Computed values

| Formula | Case | Functional | Remark | In 3d core-level binding energy shift relative to the In average in the defect-free film [eV] |
|---|---|---|---|---|
| amorphous InGaZnO4 (cooled at 270 K/ps) | In atom (neighbours O at 2.13, 2.13, 2.14, 2.16, 2.30 and 2.42 Å; nearest metal Zn at 3.01 Å), defect-free, quenched sample 4 | HSE06 ΔSCF on r2SCAN geometries | not checked against measurements; a learned potential made the glass | -0.01 |